compound & symmetry & functional & net magnetic moment μ [μB per atom] \\
\hline
antifluorite Na2S & Fm-3m & DFT-r2SCAN & 0.00 \\
NaZr2VF11 & C2/m & r2SCAN+U & 0.00 \\
AlCrVSe4 & Pmc2_1 & DFT-r2SCAN & 0.00 \\
SrPbHgWO6 & R3 & DFT-r2SCAN & 0.00 \\
CaMn2O8 & P-3m1 & r2SCAN+U & 0.00 \\
TlFePdF6 & Pmmm & r2SCAN+U & 0.00 \\
BaMgO2 & P3_121 & DFT-r2SCAN & 0.00 \\
stannite-type Cu2FeGeSe4 & - & DFT-r2SCAN & 0.00 \\
W7Al2 & P-3m1 & DFT-r2SCAN & 0.00 \\
La4Rh3 & I-43d & DFT-PBE & 0.00 \\
CrVO4 & Cmm2 & r2SCAN+U & 0.00 \\
Li2SrSn & P63mc & DFT-HSE06 & 0.00 \\
YZrF7 & P2_1/m & DFT-PBE & 0.00 \\
vacancy-ordered double perovskite Cs2HfBr6 & Fm-3m & DFT-PBE & 0.00 \\
Rh9Sb10 & C2/m & DFT-PBE & 0.00 \\
Li7GaSi2 & R-3m & DFT-r2SCAN & 0.00 \\